FeCoNi2 (space group Pmmm), (110) surface, 4.0 Å film by DFT (PBEsol) => average DOS within approximately ±0.2 eV of the Fermi level 1.056 states/eV per atom, DOS spin polarization near E_F -62.61 %, largest atomic spin magnetic moment 2.764 μ_B
PdNb2S6 (space group C2/m), sheet, 2 layers by vdW-DF-cx => calculated VBM–CBM gap 0.00 eV